Compound & Symmetry & Theory & Result \\
\hline
CsCuTiSeS2 & P21 & r2SCAN+rVV10 & flatness of the equilibrium shape 1.19; share of the equilibrium shape on its main form of face 30 %; mean surface energy of the equilibrium shape 0.29 J/m²; formation energy of a 5 nm particle -1.199 eV per atom \\
Li2AgI3 & C2/m & r2SCAN+rVV10 & formation energy -0.98 eV/atom \\
In$_4$SnBi$_4$ & No. 87 & r2SCAN+rVV10 & formation energy 0.10 eV/atom \\
Cu$_2$AsSe$_3$ & No. 43 & DFT (r2SCAN) & net magnetic moment 0.00 μB/atom \\